Task: estimate the HISS result for La on Al's site near the interface of amorphous Al2O3 on amorphous InGa3Zn2O8 (0.4 Å into the amorphous InGa3Zn2O8 from interface 1, at a site bonded to 5 O, Fermi level at the VBM of amorphous InGa3Zn2O8, against double hcp La and fcc Al) (remark: one site in one model; a hybrid's energy for a metal is a doubtful reference; not checked against measurements).
Answer: defect formation energy in charge state +1 0.31 eV

Task: estimate the r2SCAN+rVV10//rev-vdW-DF2 result for the formation of SiH₂N(CH₃)₂* and H* from adsorbed SiH₃N(CH₃)₂ on (010)-oriented ScSi with Sc/Si surface termination (Miller indices for c < a < b) (remark: not checked against measurements).
Answer: ΔE_rxn (species adsorbed separately) -0.10 eV

Task: estimate the r2SCAN+rVV10//rev-vdW-DF2 result for the fragmentation of surface-bound Ru(cyclo[C(CHCH₃)CHCHCHCHCH])(chd) into Ru(chd) and cyclo[C(CHCH₃)CHCHCHCHCH] adsorbates on ruthenium (0001) (chd: 1,3-cyclohexadiene) (remark: the same calculation in rev-vdW-DF2 missed its lab check; an adsorbate's ring lies on the surface, and has nearly left its metal; the barrier may be too low, as DFT didn't follow the whole path).
Answer: forward activation barrier from the adsorbed reactant 0.36 eV

Task: estimate the GGA-PBEsol result for the band of the Hf-Cl stretch of Cl bonded to Hf (the lower in wavenumber of 2 such; one mode per cell) at the reacting site after the step HfCl4 → HfCl3* + Cl* on bare (111) surface of bixbyite In₂O₃ (cell area 1.8 nm²) (remark: such values missed their lab check in r2SCAN+rVV10; the product may have lower forms).
Answer: harm. freq. 341 cm^-1

Task: estimate the RPBE//rev-vdW-DF2 result for SiH₂Cl₂* → SiHCl₂* + H* over Si-terminated CoSi₂(111) in the presence of 3.6 CO per nm² (surface cell area 1.12 nm²) (remark: not checked against measurements).
Answer: ΔE_rxn (species adsorbed separately) -0.15 eV

Task: estimate the rev-vdW-DF2 result for cyclo[CH₂CHCHCHCHCH]* → C₆H₆* + H* on Rh(100) (remark: not checked against measurements).
Answer: ΔE_rxn (species adsorbed separately) -0.82 eV

Task: estimate the r²SCAN result for the 15 O atoms (those within 4 Å of the defect) at an O vacancy holding one H (charge -1; as H on metal; the missing O was bonded to 2 In and 1 Ga; nearest metals Ga at 1.6 Å, In at 1.6 Å, In at 2.8 Å, Ga at 3.2 Å and Zn at 3.5 Å) in non-crystalline In–Ga–Zn oxide with [In]:[Ga]:[Zn] = 2:1:2 (remark: not checked against measurements; a learned potential made the glass; it may ionize in a larger cell; metals trap two of the electrons, and in HSE06 such forms are almost never as stable as charge +1; without the cell's charged background, about 0.2 eV higher per unit of positive charge).
Answer: average initial-state O 1s core-level binding energy shift relative to the same atoms in the defect-free structure 0.06 eV

Task: estimate the harmonic transition-state theory on rev-vdW-DF2 result for the reaction TaH(Cp)* → TaH* + (Cp)* on N-terminated ε-TaN(10-11) (remark: this method missed its lab check on barriers; a much lower path may exist; only an estimate, as no saddle converged).
Answer: log10 of the rate constant of the forward reaction in s⁻¹ at 200 °C -9.9, log10 of the rate constant of the forward reaction in s⁻¹ at 300 °C -5.9, log10 of the rate constant of the forward reaction in s⁻¹ at 400 °C -3.0 and log10 of the reverse rate coefficient in s⁻¹ per surface site at 300 °C, for unit coverages of the reacting species 3.7